Calculated properties

Pd₃Te₂ [Cmcm], Cd_Pd (9-fold site), 16.7% Cd doping | r2SCAN | density of states within about 0.4 eV of the Fermi energy 0.471 states/eV per atom
A15 Nb₃Te, I_Te, 1 of 8 replaced | HSE06 | density of states within about 0.4 eV of the Fermi energy 0.427 states/eV per atom
γ-brass Ag₉In₄ | HSE06 | density of states within about 0.4 eV of the Fermi energy 0.190 states/eV per atom
Ga₄Al₄N₅As₃ [Cm] | HSE06 | density of states within about 0.4 eV of the Fermi energy 0.038 states/eV per atom
Hf2Ta3Mo3C8 [P1], neutral Ta-on-Hf antisite (site 1 of 2), 32-atom cell | r2SCAN (remark: doubtful: the cells may differ in a second way, such as a distortion that only some of them made, so their differences needn't come from the stated change) | density of states within about 0.4 eV of the Fermi energy 0.266 states/eV per atom
MnPd₂In [Fm3̄m], Ni_Mn, 1 of 8 replaced | PBEsol | density of states within about 0.4 eV of the Fermi energy 0.511 states/eV per atom | spin polarization near the Fermi level -27.13 % | total spin magnetic moment of the cell 30.27 μB | largest on-site spin moment 3.991 μB
Ti₂Pt₂Se₇Te [Pm], neutral V_Se (site 6 of 7), supercell size: 24 atoms | r2SCAN | density of states within about 0.4 eV of the Fermi energy 0.392 states/eV per atom
Co3Zn [P-6m2], Ni substituting for Co (next to 12 Co), 16.7% Ni | LDA | density of states within about 0.4 eV of the Fermi energy 1.106 states/eV per atom | spin polarization near the Fermi level -33.11 % | total spin magnetic moment of the cell 6.984 μB | largest on-site spin moment 1.383 μB